compound, case, method, remark, result
interstitially incorporated Mo in amorphous Hf₂Si₂O₅N₂, "charge state +2, averaged over cells", r²SCAN, a learned potential made the glass, atoms-in-molecules charge of Mo at the migration TS 1.35 e; total magnetization at the diffusion saddle point 3 Bohr magnetons; first-neighbor distance of Mo at the saddle point for migration 2.04 Å; strain energy of the glass at the transition state of migration 3.44 eV
bare (110)-oriented molybdenum surface, "surface Mo atom (bonded to H and 10 Mo, and to B of the adsorbate; level with the adsorbate-free surface's top heavy atom; one of 3 alike) beside intact adsorbed BH3, surface coverage 0.89 nm⁻²", r²SCAN on r²SCAN+rVV10 geometries, -, ground-state q_Bader(Mo) 0.18 e; Bader charge of Mo with the core hole (hole charge included) -0.28 e; max–min spread in initial-state Mo 3d5/2 chemical shifts among like atoms 0.09 eV
"hydroxylated anatase TiO2(001), with 4.7 terminal OH per nm²", "Mo atom (bonded to 2 O and 2 Cl, and to O of the surface) of intact adsorbed MoO2Cl2, coverage 0.78 per nm²", r²SCAN on r²SCAN+rVV10 geometries, "the real surface's full reconstruction is left out; less sure, as electrons probably drifted into a level that the hole pulls down", Bader charge of Mo with the core hole (hole charge included) 2.24 e; Bader electrons gained by the adsorbate upon core-hole creation (overestimates the charge transfer) 0.43
pristine bixbyite-type In₂O₃(111), "Mo atom (bonded to 6 F, and to O of the surface) of intact adsorbed MoF6, surface coverage 0.56 nm⁻²", r²SCAN on r²SCAN+rVV10 geometries, "partly dissociated, with a bond stretched by over 18%; at best metastable, as a reacted form is lower; a bond of the surface opens", ground-state q_Bader(Mo) 3.08 e
an extra Mo atom in amorphous Ta3N5, "charge +4, mean over cells' lowest sites", r²SCAN, a learned potential made the glass, net atomic charge of Mo from Bader analysis 2.05 e; net magnetic moment (spin) 0.0 Bohr magnetons